Simulation summary

crystal	symmetry	system	theory	remark	hole eff. mass (directional harmonic avg.) [m₀]
cubic RbZnF3	-	+1.5% biaxial strain parallel to (111), zero out-of-plane strain	PW91	doubtful	1.190
Tl3NbSe4	I-43m	in the Tl3VSe4 lattice	revPBE	-	0.717
Ge2SiN4	Pm	-	PBE+D3(BJ)	doubtful	1.344
Ge2HfSiN4O2	P1	uniaxial strain ∥ [010]: +2%	GLLB-SC	-	2.902
tetragonal γ-LiAlO2	-	-	r²SCAN	-	2.566
Ta2O5	Cmmm	-	GLLB-SC	doubtful	2.396
ScGaAs2	P3m1	-	PW91	-	0.175
InGaAlSb3	Cm	-	PBEsol	doubtful: the gap is so narrow that the bands may be inverted	0.056